DFT (r2SCAN) run on Sc4Zn3Al (space group #166) finished: resistivity ρ at 300 K = 27 μΩ cm
SCAN+rVV10 run on Ta3In (space group #123) finished: density of states within about 0.2 eV of the Fermi energy = 0.519 states/eV per atom, mean Fermi velocity ⟨vF⟩ = 3.918 10⁵ m/s